Calculated properties

formula, system, functional, remark, result
interstitial O at the Σ9 (114)[1-10] symmetric tilt grain boundary in bcc Mo, "one O atom per 0.21 nm² of boundary, pulled along its normal at 0 K with the lateral lattice held, 36-site bicrystal 4.5 Å across at its narrowest with boundaries 14 Å apart, strain counted from the clean bicrystal's length, tension positive", r2SCAN, not fully relaxed, normal stress at 15% strain 15.1 GPa
fcc Cu bicrystal with substitutional Bi at its Σ5 (210)[001] symmetric tilt boundary, "1 Bi atom per 0.14 nm² of GB, loaded normal to the GB at 0 K, lateral dimensions fixed, 30-site bicrystal, minimum width 3.6 Å, GB spacing 12 Å, strain relative to the clean bicrystal length, tension positive", PBEsol, -, normal stress at 18% strain 10.6 GPa; normal stress at 21% strain 12.2 GPa